First-principles data

At the RPBE ΔSCF on r2SCAN+rVV10 geometries level, a surface Ru atom (bonded to H and 9 Ru, and to B of the adsorbate; level with the adsorbate-free surface's top heavy atom; one of 3 alike) beside the adsorbed product of the step BH3 → BH2* + H* on uncovered (0001) face of ruthenium (at a coverage of 0.99/nm²) (remark: its lab check passed, but had no case like this; the product may have lower forms) shows a core-level Ru 3d5/2 binding energy (from the Fermi level, calibrated to one measured line) of 279.81 eV and a core-level Ru 3d5/2 binding-energy shift (relative to the substrate's own line) of -0.19 eV.